crystal	space group	method	result
Mg3Ag2Ga4	C2/m	r²SCAN	number of electrons in occupied 4d states per Ag atom 9.8; mean energy of the filled silver 4d states measured from the Fermi level -5.60 eV; number of electrons in occupied 4s states per Ga atom 1.3; mean energy of the filled gallium 4s states measured from the Fermi level -6.68 eV; number of electrons in occupied 4p states per Ga atom 2.8; mean energy of the filled gallium 4p states measured from the Fermi level -3.21 eV
ScAu5Zn4	P4/mmm	r²SCAN	optical absorption per unit volume of a small spherical particle in water between 400 and 700 nm 19 μm²/μm³; optical absorption per unit volume of a small spherical particle in water between 700 and 1350 nm 2.5 μm²/μm³
Ca3Cr2Ti3O12	Ia-3d	r2SCAN+U	average Bader charge of Ca 1.62 e; average Bader charge of Cr 1.92 e; average Bader charge of Ti 2.25 e; average Bader charge of O -1.29 e
V3NiAu	I4mm	r²SCAN	formation enthalpy -0.13 eV/atom
Na2AuAsI6	R3	r2SCAN+rVV10	V/N 35.3 Å^3/atom
Cs2PaUSe6	Fm-3m	r2SCAN+rVV10	largest on-site spin moment (sphere-integrated) 1.30 μB
La2AuAl6Ge4	R-3m	r²SCAN	number of electrons in occupied 5d states per La atom 2.1; mean energy of the filled lanthanum 5d states measured from the Fermi level -2.85 eV; number of electrons in occupied 4f states per La atom 0.2; mean energy of the filled lanthanum 4f states measured from the Fermi level -2.00 eV; number of electrons in occupied 5d states per Au atom 9.5; mean energy of the filled gold 5d states measured from the Fermi level -6.82 eV
C18H17N3	P-1	r2SCAN+rVV10	nearest-neighbour bond length d(C–H) 1.08 Å; nearest-neighbour bond length d(C–N) 1.16 Å; closest C–C contact distance 1.35 Å
Hg3VO2F6	C2/m	r2SCAN+U+rVV10	number of electrons in occupied 2p states per F atom 5.6; occupied F 2p band centre relative to the VBM -4.15 eV
CaCu4S3	Cmcm	r²SCAN	formation enthalpy -0.70 eV/atom
CaBi2O(BO3)2	Pnma	r2SCAN+rVV10 shifted to the HSE06 gap	threshold energy for direct absorption of 1 per micrometer 4.43 eV; calculated optical absorption onset relative to Eg 0.04 eV; threshold energy for direct absorption of 10 per micrometer 4.98 eV; direct absorption coefficient at 589 nm 0.00 per μm; ideal solar cell efficiency for a 0.5 μm thick absorber with direct absorption only 0.0 %
TlNiCl3	P6_3/mmc	HSE	calculated smallest direct gap 4.29 eV; calculated SOC-corrected band gap 4.17 eV
CuMgPtO4	Imma	r²SCAN	separation of the two highest valence bands in the VBM spin channel 0.07 eV
K3Tl3SnO8	R-3m	r2SCAN shifted to the HSE06 gap	static refractive index n(0) 1.99; optical dielectric constant 3.96; RI at 589 nm 2.08; long-wavelength Δn 0.144; birefringence value (Δn) at λ = 589 nm 0.168; threshold energy for direct absorption of 1 per micrometer 3.05 eV
TlCuHfSeS2	Cmcm	r²SCAN	electron DOS mass mde 1.7 mₑ; CB effective density of states at 300 K 5.4e+19 per cm³; energy distance from the lowest conduction band to the next 0.00 eV; hole effective mass mh* 0.59 mₑ; DOS effective mass m*_DOS (holes) 1.3 mₑ; hole effective density of states (Nv) at 300 K 3.9e+19 per cm³
CdTcO4Br	C2/m	r2SCAN shifted to the HSE06 gap	static refractive index n(0) 1.96; optical dielectric constant 3.84; RI at 589 nm 2.04; long-wavelength Δn 0.058; birefringence value (Δn) at λ = 589 nm 0.065; Abbe no. 14
Zr6CBr12	R-3	r2SCAN + spin-orbit coupling	r2SCAN band gap with spin-orbit coupling 0.50 eV
Cu8AuAl2	C2/m	r²SCAN	interband ε2 at 0.5 eV 129; interband ε2 at 0.75 eV 57; interband ε2 at 1 eV 23; interband ε2 at 1.25 eV 12; interband ε2 at 1.5 eV 8.1; interband ε2 at 2 eV 5.8
KPuGe2Br8	P-1	r2SCAN+rVV10 shifted to the HSE06 gap	real part of the refractive index at 589 nm with the electric field 38° off the a axis 1.91; principal index of refraction at λ = 589 nm with vibration direction 17° from c 1.97; refractive index at 589 nm in a direction 39° from the b axis 2.03
ScHfPTe	R3m	r²SCAN	optical absorption per unit volume of a small spherical particle in water between 400 and 700 nm 15 μm²/μm³; optical absorption per unit volume of a small spherical particle in water between 700 and 1350 nm 6.9 μm²/μm³
CaLaZnGe	F-43m	r²SCAN	interband ε2 at 0.5 eV 21; interband ε2 at 0.75 eV 20; interband ε2 at 1 eV 18; interband ε2 at 1.25 eV 19; interband ε2 at 1.5 eV 19; interband ε2 at 2 eV 14
TaPtSi	Pnma	r²SCAN	G-modulus 82.4 GPa; elastic modulus 222 GPa; Poisson ratio (ν) 0.35; mass per unit volume 14.8 g/cm³; bulk modulus 240 GPa; A^U 0.14
K2PdP2S6	Pnma	r2SCAN+rVV10	number of electrons in occupied 3p states per K atom 6.0; occupied K 3p band centre relative to the VBM -13.21 eV; number of electrons in occupied 4d states per Pd atom 9.0; occupied Pd 4d band centre relative to the VBM -2.73 eV; number of electrons in occupied 3p states per P atom 2.9; number of electrons in occupied 3p states per S atom 4.6
Sr6YRh(BO3)6	R-3	r²SCAN	Vzz at the Rh nucleus -1.42 ×10²¹ V/m²; rhodium electric field gradient (EFG) asymmetry parameter 0.00; Vzz at the B nucleus 2.66 ×10²¹ V/m²; boron electric field gradient (EFG) asymmetry parameter 0.21; absolute value of the nuclear quadrupole coupling constant of boron 2.61 MHz; position of the highest-frequency peak in the boron NQR spectrum 1.32 MHz